Simulation summary

Crystal, Case, Theory, Remark, EA [eV]
ZrSe2, sheet, DFT-PBEsol, -, 5.20
GeBiSbTe4, nanosheet, DFT (LDA), doubtful, 5.20